DFT results

When an O atom (bonded to 2 In, 1 Ga and 1 Zn; 3.92 Å from the defect) at an O vacancy (charge 0; the missing O was bonded to 2 In and 1 Ga; nearest metals Ga at 1.8 Å, In at 1.8 Å, In at 2.7 Å, Ga at 2.9 Å and Zn at 3.3 Å) in a-InGaZnO4 at a low density of 5.53 g/cm³ is calculated with r2SCAN meta-GGA (remark: not checked against measurements; a learned potential made the glass; with the core hole its sign may differ), the O 1s binding energy shift without final-state effects, relative to the O average in the defect-free film is 0.35 eV and the ΔE_B(O 1s, initial state) with respect to the same site in the defect-free cell is -0.07 eV.